Relaxed structures from a DFT study of As on Si's site at the Si core of the Frank partial of vacancy type in SiC (P63mc)

They can include metastable forms and reference structures, such as a clean host or a free molecule. Learned potentials proposed many of the starting structures, and made any amorphous part.

The defect in the dipole's cell (AsC360Si359, charge +1), relaxed in r2SCAN:
720
Lattice="15.9459 -19.0004 0.0069 16.0182 19.0004 0.1043 0 0 12.3107" pbc="T T T"
Si 19.47 -8.44 0.049
C 21.251 -8.999 0.052
C 19.478 -6.551 0.072
C 14.195 -6.488 0.05
Si 15.98 -5.931 0.069
Si 21.229 -5.878 0.073
C 16.031 -4.06 0.106
C 21.248 -4.008 0.095
C 10.71 -3.706 0.068
Si 17.792 -3.44 0.111
Si 12.549 -3.336 0.104
C 8.99 2.863 0.12
Si 21.248 3.997 0.147
C 10.689 5.603 0.117
Si 7.117 5.743 0.067
C 16.012 5.93 0.124
C 21.277 5.855 0.107
Si 12.458 6.372 0.12
Si 17.77 6.573 0.116
C 7.126 7.651 0.065
C 12.468 8.252 0.097
C 17.768 8.465 0.091
Si 10.66 8.675 0.087
Si 15.992 9.078 0.091
C 10.662 10.56 0.065
C 17.876 -1.566 0.152
C 12.694 -1.511 0.188
Si 10.982 -0.871 0.237
Si 16.132 -0.935 0.162
Si 21.34 -0.909 0.154
C 16.128 0.929 0.195
Si 14.391 1.55 0.209
Si 19.539 1.554 0.225
C 14.296 3.409 0.164
C 19.495 3.423 0.158
Si 10.735 3.743 0.155
Si 16.033 4.057 0.154
C 11.045 0.918 0.296
C 21.283 0.916 0.308
Si 9.225 1.023 0.399
Si 6.356 0.231 1.222
C 4.492 -0.356 1.344
C 25.261 0.509 1.343
C 7.998 -3.315 1.406
C 2.627 -2.9 1.443
Si 4.457 -2.304 1.417
Si 0.793 0.325 1.423
C 16.782 -16.752 1.467
C 18.617 -14.201 1.519
C 13.232 -14.037 1.499
Si 15.032 -13.487 1.512
Si 20.406 -13.521 1.547
C 15.041 -11.57 1.542
C 9.731 -11.094 1.517
Si 13.286 -10.82 1.535
C 7.945 -8.382 1.501
Si 11.513 -8.144 1.538
C 6.164 -5.671 1.476
Si 7.97 -5.22 1.461
As 24.27 -1.136 1.545
C 30.893 -0.305 1.535
Si 27.215 0.542 1.479
C 6.349 2.285 1.479
Si 2.666 2.878 1.468
C 20.4 -11.59 1.574
Si 18.606 -10.999 1.561
C 18.597 -9.099 1.581
C 13.265 -8.929 1.554
C 23.923 -8.751 1.601
Si 16.828 -8.459 1.577
Si 22.115 -8.314 1.596
C 16.843 -6.569 1.604
C 22.114 -6.442 1.611
C 11.519 -6.263 1.556
Si 18.606 -5.941 1.615
Si 13.339 -5.831 1.592
Si 23.86 -5.732 1.601
C 18.646 -4.066 1.644
C 13.399 -3.982 1.639
C 23.838 -3.897 1.597
Si 20.391 -3.411 1.643
Si 25.511 -3.077 1.59
Si 9.817 -3.01 1.61
C 29.107 -2.932 1.565
C 27.362 2.523 1.561
Si 29.191 3.03 1.573
Si 8.039 3.305 1.633
Si 23.876 3.812 1.576
C 8.029 5.216 1.618
C 23.933 5.653 1.587
Si 25.755 6.01 1.6
Si 9.777 6.093 1.647
Si 20.414 6.513 1.643
C 9.796 7.979 1.629
Si 7.981 8.367 1.606
C 15.123 8.423 1.635
C 20.418 8.394 1.621
Si 23.994 8.73 1.608
Si 13.33 8.938 1.631
Si 18.655 9.08 1.625
C 13.319 10.84 1.608
C 18.641 10.978 1.606
Si 11.511 11.29 1.602
Si 22.202 11.42 1.602
Si 16.858 11.634 1.603
C 11.493 13.212 1.589
C 16.84 13.557 1.582
Si 13.22 14.086 1.58
Si 18.639 14.175 1.575
Si 14.976 16.756 1.553
Si 15.181 -3.418 1.651
C 15.28 -1.554 1.699
C 20.492 -1.548 1.685
Si 13.551 -0.915 1.725
Si 18.726 -0.937 1.695
Si 16.958 1.563 1.733
C 11.681 3.32 1.706
C 16.898 3.439 1.697
C 22.094 3.363 1.691
Si 13.411 3.989 1.698
Si 18.641 4.059 1.692
C 13.373 5.84 1.664
C 18.642 5.933 1.659
Si 15.126 6.536 1.659
C 9.951 -1.179 1.805
C 13.571 0.926 1.758
C 18.698 0.927 1.753
Si 11.83 1.505 1.809
Si 22.162 1.524 1.89
C 8.766 -0.068 2.047
C 7.283 -0.558 2.611
Si 7.181 -2.508 2.9
Si 3.568 0.306 2.916
Si 24.467 1.309 2.856
C 14.04 -16.69 3.003
Si 15.876 -16.096 3.012
C 15.913 -14.172 3.046
Si 12.384 -13.293 3.043
Si 8.846 -7.845 3.04
C 8.832 -5.946 3.018
Si 5.313 -4.945 3.007
C 5.345 -3.001 2.966
C 1.718 -0.324 2.952
C 28.06 -0.267 3.039
C 3.586 2.237 2.998
Si 5.405 2.907 3.026
Si 17.713 -13.557 3.062
C 17.716 -11.638 3.093
C 12.384 -11.381 3.07
Si 15.942 -10.97 3.087
Si 21.263 -10.89 3.122
Si 10.637 -10.564 3.06
C 15.934 -9.074 3.109
C 21.251 -8.999 3.13
C 10.6 -8.674 3.07
Si 14.177 -8.365 3.101
Si 19.47 -8.44 3.127
Si 24.797 -8.051 3.142
C 14.195 -6.488 3.128
C 24.796 -6.175 3.139
Si 15.98 -5.931 3.147
Si 10.661 -5.569 3.095
Si 26.52 -5.289 3.139
C 10.71 -3.706 3.145
C 26.484 -3.33 3.129
Si 28.166 -2.327 3.098
C 23.145 -1.445 3.145
Si 29.969 0.36 3.072
C 24.701 3.111 3.096
Si 26.548 3.336 3.114
C 5.383 4.87 3.079
C 26.603 5.252 3.135
Si 7.117 5.742 3.144
Si 23.074 6.337 3.139
C 7.126 7.651 3.143
C 23.077 8.209 3.145
C 10.662 10.56 3.143
C 21.303 10.85 3.143
C 15.974 10.982 3.147
Si 14.175 11.55 3.142
Si 19.538 11.589 3.141
C 14.146 13.494 3.122
C 19.527 13.509 3.119
Si 15.93 14.188 3.117
C 15.901 16.118 3.095
Si 17.729 16.752 3.083
C 19.478 -6.55 3.15
Si 21.23 -5.878 3.155
C 16.031 -4.06 3.183
C 21.248 -4.008 3.174
Si 17.792 -3.44 3.189
Si 22.981 -3.35 3.153
Si 12.549 -3.336 3.182
C 17.875 -1.566 3.229
Si 16.132 -0.935 3.24
Si 21.338 -0.907 3.23
C 8.99 2.863 3.198
C 14.296 3.409 3.242
C 19.494 3.423 3.235
Si 10.735 3.743 3.233
Si 21.247 3.997 3.227
Si 16.033 4.057 3.232
C 10.689 5.603 3.195
C 16.011 5.93 3.202
C 21.276 5.855 3.184
Si 12.458 6.372 3.198
Si 17.77 6.573 3.194
C 12.468 8.252 3.175
C 17.768 8.465 3.169
Si 10.66 8.675 3.165
Si 21.321 8.961 3.156
Si 15.992 9.078 3.169
C 12.694 -1.511 3.266
Si 10.982 -0.871 3.314
C 16.128 0.93 3.273
Si 14.391 1.55 3.287
Si 19.534 1.555 3.303
C 11.045 0.918 3.373
C 21.273 0.916 3.384
Si 9.225 1.023 3.477
Si 6.356 0.231 4.3
C 4.492 -0.356 4.421
C 25.257 0.461 4.419
C 16.782 -16.753 4.545
Si 7.97 -5.22 4.539
C 7.998 -3.315 4.484
C 2.626 -2.9 4.52
Si 4.457 -2.304 4.494
Si 0.792 0.325 4.501
Si 2.665 2.878 4.546
C 18.617 -14.201 4.597
C 13.233 -14.036 4.577
Si 15.032 -13.487 4.59
Si 20.406 -13.521 4.625
C 15.041 -11.57 4.62
C 9.731 -11.094 4.595
Si 18.606 -10.999 4.639
Si 13.286 -10.82 4.614
C 13.265 -8.929 4.632
C 7.945 -8.383 4.578
Si 11.513 -8.144 4.616
C 11.519 -6.263 4.634
C 6.164 -5.671 4.553
C 29.106 -2.932 4.642
Si 24.239 -1.102 4.645
C 30.892 -0.305 4.613
Si 27.19 0.538 4.557
C 6.349 2.285 4.557
C 27.365 2.523 4.639
Si 14.973 16.756 4.63
C 20.4 -11.59 4.652
C 18.597 -9.098 4.659
C 23.923 -8.751 4.679
Si 16.828 -8.459 4.655
Si 22.116 -8.313 4.675
C 16.843 -6.569 4.682
C 22.116 -6.442 4.689
Si 18.607 -5.941 4.693
Si 13.339 -5.831 4.67
Si 23.863 -5.724 4.684
C 18.645 -4.066 4.721
C 13.399 -3.982 4.717
C 23.844 -3.9 4.682
Si 15.182 -3.418 4.728
Si 20.391 -3.41 4.724
Si 9.817 -3.01 4.688
Si 25.493 -2.984 4.68
Si 29.19 3.03 4.652
Si 8.039 3.305 4.71
Si 23.876 3.813 4.659
C 8.029 5.216 4.696
C 23.933 5.654 4.666
C 13.373 5.84 4.741
C 18.642 5.933 4.736
Si 25.755 6.01 4.679
Si 9.777 6.093 4.725
Si 15.126 6.536 4.737
Si 20.414 6.513 4.721
C 9.797 7.978 4.707
Si 7.981 8.368 4.684
C 15.123 8.423 4.712
C 20.418 8.394 4.699
Si 23.994 8.729 4.686
Si 13.33 8.938 4.709
Si 18.655 9.08 4.703
C 13.319 10.84 4.685
C 18.641 10.978 4.684
Si 11.511 11.291 4.68
Si 22.202 11.42 4.679
Si 16.858 11.634 4.681
C 11.495 13.214 4.667
C 16.84 13.557 4.66
Si 13.219 14.087 4.658
Si 18.639 14.175 4.653
C 15.28 -1.554 4.777
C 20.494 -1.548 4.762
Si 13.551 -0.915 4.803
Si 18.728 -0.937 4.773
C 13.571 0.926 4.836
C 18.698 0.927 4.831
Si 16.958 1.563 4.812
C 11.681 3.32 4.784
C 16.898 3.439 4.775
C 22.093 3.362 4.768
Si 13.411 3.989 4.775
Si 18.641 4.058 4.77
C 9.951 -1.179 4.883
Si 11.83 1.505 4.887
Si 22.165 1.519 4.961
C 8.766 -0.068 5.124
C 7.283 -0.558 5.689
Si 24.478 1.283 5.91
C 5.345 -3.001 6.044
Si 7.181 -2.508 5.977
C 1.717 -0.324 6.03
Si 3.567 0.306 5.993
C 14.04 -16.691 6.081
Si 15.875 -16.097 6.09
C 15.913 -14.173 6.124
Si 17.713 -13.557 6.139
Si 12.383 -13.294 6.121
C 12.383 -11.382 6.148
Si 10.637 -10.564 6.137
C 10.6 -8.675 6.148
Si 8.846 -7.845 6.117
C 8.832 -5.946 6.096
Si 5.312 -4.945 6.084
C 28.057 -0.268 6.115
Si 29.963 0.359 6.149
C 3.586 2.237 6.076
Si 5.405 2.907 6.104
C 17.716 -11.638 6.171
Si 15.942 -10.97 6.164
Si 21.263 -10.89 6.199
C 15.934 -9.074 6.186
C 21.251 -9 6.208
Si 14.177 -8.365 6.179
Si 19.471 -8.439 6.204
Si 24.798 -8.049 6.22
C 14.195 -6.488 6.206
C 19.479 -6.549 6.228
C 24.8 -6.176 6.218
Si 15.98 -5.931 6.224
Si 21.232 -5.872 6.232
Si 10.661 -5.569 6.173
Si 26.521 -5.275 6.215
C 10.71 -3.706 6.223
Si 22.986 -3.324 6.219
C 26.493 -3.343 6.206
Si 28.159 -2.332 6.178
C 23.152 -1.426 6.192
C 24.698 3.097 6.171
Si 26.545 3.331 6.189
C 5.383 4.87 6.157
C 26.601 5.25 6.212
Si 7.117 5.743 6.222
Si 23.074 6.337 6.217
C 7.126 7.651 6.22
C 23.077 8.209 6.223
C 17.768 8.465 6.246
Si 10.66 8.676 6.243
Si 21.321 8.961 6.233
Si 15.992 9.078 6.247
C 10.663 10.56 6.221
C 21.303 10.85 6.221
C 15.974 10.982 6.224
Si 14.175 11.551 6.22
Si 19.538 11.589 6.219
C 14.146 13.494 6.199
C 19.527 13.509 6.196
Si 15.929 14.188 6.195
C 15.901 16.118 6.172
Si 17.728 16.752 6.161
C 16.031 -4.06 6.261
C 21.251 -4.003 6.251
Si 17.792 -3.439 6.267
Si 12.549 -3.336 6.26
C 17.876 -1.566 6.307
C 12.694 -1.511 6.344
Si 16.133 -0.935 6.318
Si 21.356 -0.913 6.309
C 8.99 2.863 6.275
C 14.296 3.409 6.319
C 19.494 3.423 6.313
Si 10.735 3.743 6.31
Si 21.247 3.995 6.303
Si 16.033 4.057 6.31
C 10.69 5.602 6.272
C 16.011 5.93 6.28
C 21.276 5.854 6.262
Si 12.458 6.372 6.275
Si 17.77 6.573 6.272
C 12.468 8.251 6.253
Si 10.982 -0.871 6.392
C 16.128 0.93 6.351
Si 14.391 1.55 6.365
Si 19.539 1.553 6.38
C 11.045 0.918 6.451
C 21.278 0.916 6.46
Si 9.225 1.023 6.555
Si 6.356 0.231 7.378
C 4.492 -0.356 7.499
C 25.258 0.46 7.496
C 16.782 -16.753 7.623
C 6.164 -5.671 7.631
Si 7.97 -5.22 7.617
C 7.998 -3.315 7.561
C 2.626 -2.9 7.598
Si 4.457 -2.304 7.572
Si 0.79 0.325 7.578
Si 27.188 0.535 7.632
C 6.349 2.285 7.634
Si 2.665 2.877 7.623
C 18.617 -14.201 7.674
C 13.232 -14.037 7.654
Si 15.032 -13.487 7.667
Si 20.406 -13.521 7.703
C 15.041 -11.57 7.697
C 20.4 -11.59 7.729
C 9.73 -11.095 7.673
Si 18.607 -10.999 7.717
Si 13.286 -10.82 7.691
C 18.597 -9.098 7.736
C 13.265 -8.929 7.71
Si 16.828 -8.458 7.732
C 7.945 -8.382 7.656
Si 11.513 -8.144 7.694
C 11.519 -6.263 7.712
Si 13.339 -5.831 7.747
Si 25.497 -2.981 7.747
C 29.107 -2.933 7.72
Si 24.231 -1.105 7.694
C 30.891 -0.305 7.69
C 27.365 2.522 7.716
Si 29.189 3.029 7.729
Si 23.876 3.807 7.732
C 23.933 5.651 7.743
C 11.496 13.21 7.744
C 16.84 13.557 7.737
Si 13.218 14.087 7.735
Si 18.638 14.175 7.73
Si 14.972 16.756 7.708
C 23.924 -8.752 7.756
Si 22.117 -8.312 7.751
C 16.843 -6.569 7.76
C 22.117 -6.441 7.766
Si 18.607 -5.94 7.77
Si 23.864 -5.719 7.756
C 18.645 -4.066 7.799
C 13.399 -3.982 7.794
C 23.844 -3.896 7.753
Si 15.182 -3.418 7.806
Si 20.392 -3.408 7.798
Si 9.817 -3.01 7.765
C 20.492 -1.546 7.84
Si 8.039 3.305 7.788
C 22.093 3.362 7.846
Si 18.641 4.058 7.847
C 8.029 5.216 7.774
C 13.373 5.84 7.819
C 18.642 5.933 7.814
Si 25.754 6.009 7.756
Si 9.777 6.093 7.803
Si 15.126 6.536 7.814
Si 20.414 6.513 7.799
C 9.797 7.978 7.784
Si 7.981 8.368 7.761
C 15.124 8.422 7.79
C 20.417 8.394 7.777
Si 23.994 8.73 7.763
Si 13.33 8.938 7.787
Si 18.655 9.08 7.781
C 13.319 10.84 7.763
C 18.641 10.978 7.761
Si 11.512 11.292 7.757
Si 22.202 11.42 7.757
Si 16.858 11.634 7.759
C 15.281 -1.554 7.855
Si 13.552 -0.916 7.881
Si 18.73 -0.937 7.851
C 13.571 0.926 7.914
C 18.699 0.927 7.908
Si 16.959 1.563 7.889
C 11.681 3.32 7.862
C 16.898 3.439 7.852
Si 13.411 3.988 7.853
C 9.951 -1.179 7.96
Si 11.83 1.505 7.965
Si 22.166 1.519 8.037
C 8.766 -0.068 8.202
C 7.283 -0.558 8.766
Si 24.476 1.283 8.975
C 5.345 -3.001 9.122
Si 7.18 -2.508 9.055
C 1.717 -0.324 9.107
Si 3.567 0.306 9.071
C 14.04 -16.691 9.158
Si 15.875 -16.097 9.167
C 15.913 -14.173 9.201
Si 17.713 -13.557 9.217
Si 12.383 -13.294 9.198
C 17.716 -11.638 9.248
C 12.383 -11.382 9.225
Si 15.942 -10.97 9.242
Si 10.637 -10.565 9.215
C 10.6 -8.675 9.226
Si 8.846 -7.845 9.195
C 8.832 -5.946 9.174
Si 5.312 -4.945 9.162
C 28.058 -0.268 9.193
Si 29.963 0.358 9.226
C 3.586 2.237 9.154
Si 5.405 2.907 9.181
C 24.698 3.096 9.249
C 5.383 4.87 9.235
Si 17.728 16.752 9.238
Si 21.263 -10.89 9.277
C 15.934 -9.074 9.264
C 21.251 -9 9.284
Si 14.177 -8.365 9.256
Si 19.471 -8.439 9.282
Si 24.798 -8.049 9.295
C 14.195 -6.488 9.284
C 19.479 -6.549 9.305
C 24.8 -6.176 9.292
Si 15.98 -5.931 9.302
Si 21.232 -5.872 9.307
Si 10.661 -5.569 9.25
Si 26.521 -5.276 9.287
C 16.031 -4.06 9.339
C 21.251 -4.003 9.328
C 10.71 -3.706 9.301
Si 17.792 -3.439 9.344
Si 12.549 -3.336 9.338
Si 22.986 -3.324 9.287
C 26.493 -3.343 9.283
Si 28.159 -2.332 9.254
C 23.153 -1.425 9.265
Si 26.545 3.331 9.264
C 26.601 5.25 9.29
C 10.69 5.603 9.35
Si 7.117 5.742 9.3
C 21.276 5.854 9.34
Si 23.074 6.336 9.293
Si 17.77 6.573 9.349
C 7.126 7.651 9.298
C 23.077 8.209 9.3
C 12.468 8.251 9.33
C 17.769 8.465 9.324
Si 10.66 8.676 9.32
Si 21.321 8.961 9.311
Si 15.992 9.078 9.324
C 10.663 10.56 9.298
C 21.303 10.85 9.298
C 15.974 10.982 9.302
Si 14.175 11.55 9.297
Si 19.538 11.589 9.296
C 14.146 13.494 9.278
C 19.527 13.509 9.274
Si 15.929 14.188 9.273
C 15.901 16.118 9.25
C 17.877 -1.566 9.385
C 12.694 -1.511 9.421
Si 16.134 -0.935 9.396
Si 21.357 -0.913 9.383
C 16.129 0.93 9.428
Si 14.391 1.55 9.442
C 8.99 2.863 9.353
C 14.296 3.409 9.397
C 19.494 3.423 9.391
Si 10.735 3.743 9.388
Si 21.247 3.996 9.379
Si 16.033 4.057 9.388
C 16.012 5.93 9.357
Si 12.458 6.372 9.353
Si 10.982 -0.871 9.47
C 11.045 0.918 9.529
C 21.278 0.915 9.538
Si 19.539 1.553 9.456
Si 9.225 1.023 9.632
Si 6.356 0.231 10.455
C 7.998 -3.315 10.639
Si 4.457 -2.304 10.649
C 4.492 -0.356 10.577
C 25.261 0.463 10.571
C 16.782 -16.753 10.7
C 13.232 -14.036 10.732
Si 15.032 -13.487 10.744
C 7.945 -8.383 10.734
C 6.164 -5.671 10.708
Si 7.97 -5.22 10.694
C 2.626 -2.9 10.676
Si 24.243 -1.103 10.747
Si 0.791 0.325 10.656
Si 27.192 0.538 10.706
C 6.349 2.285 10.712
Si 2.665 2.877 10.701
C 18.617 -14.201 10.752
Si 20.406 -13.521 10.78
C 15.041 -11.57 10.775
C 20.4 -11.59 10.807
C 9.731 -11.095 10.75
Si 18.606 -10.999 10.794
Si 13.286 -10.82 10.768
C 18.597 -9.098 10.814
C 13.265 -8.929 10.787
C 23.923 -8.751 10.833
Si 16.828 -8.459 10.81
Si 22.116 -8.313 10.828
Si 11.513 -8.144 10.771
C 16.843 -6.569 10.837
C 22.116 -6.442 10.843
C 11.519 -6.263 10.789
Si 18.607 -5.941 10.847
Si 13.339 -5.831 10.825
Si 23.863 -5.725 10.828
C 23.843 -3.901 10.824
Si 9.817 -3.01 10.843
Si 25.493 -2.986 10.815
C 29.106 -2.932 10.799
C 30.892 -0.305 10.768
C 27.365 2.523 10.794
Si 29.19 3.03 10.805
Si 23.876 3.811 10.806
C 23.933 5.652 10.82
Si 25.755 6.009 10.833
Si 7.981 8.368 10.838
Si 23.994 8.729 10.841
C 13.319 10.84 10.841
C 18.641 10.978 10.839
Si 11.511 11.291 10.834
Si 22.202 11.42 10.835
Si 16.858 11.634 10.836
C 11.495 13.213 10.821
C 16.84 13.557 10.815
Si 13.219 14.087 10.813
Si 18.639 14.175 10.808
Si 14.974 16.756 10.786
C 18.646 -4.066 10.876
C 13.399 -3.982 10.872
Si 15.182 -3.418 10.884
Si 20.392 -3.41 10.873
C 15.28 -1.554 10.932
C 20.497 -1.547 10.919
Si 18.73 -0.937 10.928
Si 8.039 3.305 10.866
C 11.681 3.32 10.939
C 16.898 3.438 10.93
C 22.092 3.363 10.924
Si 13.411 3.988 10.931
Si 18.641 4.058 10.925
C 8.029 5.216 10.851
C 13.373 5.84 10.897
C 18.642 5.933 10.892
Si 9.777 6.093 10.88
Si 15.126 6.536 10.892
Si 20.414 6.513 10.876
C 9.797 7.978 10.862
C 15.123 8.422 10.868
C 20.418 8.394 10.854
Si 13.33 8.938 10.864
Si 18.655 9.08 10.858
C 9.951 -1.179 11.038
Si 13.551 -0.916 10.958
C 13.571 0.926 10.991
C 18.701 0.927 10.987
Si 11.83 1.505 11.042
Si 16.96 1.563 10.967
Si 22.16 1.522 11.112
C 8.766 -0.068 11.28
C 7.283 -0.558 11.844
Si 24.469 1.299 12.031
Si 7.181 -2.508 12.133
Si 3.568 0.306 12.149
C 14.04 -16.691 12.236
Si 15.876 -16.096 12.245
Si 5.313 -4.945 12.24
C 5.345 -3.001 12.199
C 1.718 -0.324 12.185
C 3.586 2.237 12.231
C 15.913 -14.172 12.279
Si 17.713 -13.557 12.294
Si 12.383 -13.293 12.275
C 17.716 -11.638 12.326
C 12.383 -11.382 12.303
Si 15.942 -10.97 12.319
Si 10.637 -10.564 12.292
C 15.934 -9.074 12.342
C 10.6 -8.675 12.303
Si 14.177 -8.365 12.334
Si 8.846 -7.845 12.273
C 8.832 -5.946 12.251
Si 10.661 -5.569 12.328
Si 28.166 -2.328 12.333
C 23.147 -1.443 12.32
C 28.058 -0.268 12.271
Si 29.969 0.36 12.303
Si 5.405 2.907 12.259
C 24.699 3.101 12.326
Si 26.546 3.333 12.34
C 5.383 4.87 12.312
C 15.901 16.118 12.328
Si 17.729 16.752 12.316
Si 21.263 -10.89 12.354
Si 24.797 -8.051 12.373
C 24.796 -6.175 12.371
Si 26.52 -5.29 12.363
Si 22.98 -3.351 12.353
C 26.485 -3.332 12.359
C 26.602 5.25 12.368
Si 23.074 6.337 12.371
C 23.077 8.209 12.378
Si 21.321 8.961 12.389
C 21.303 10.85 12.376
C 15.974 10.982 12.38
Si 14.175 11.55 12.375
Si 19.538 11.589 12.374
C 14.146 13.494 12.355
C 19.527 13.509 12.352
Si 15.93 14.188 12.35
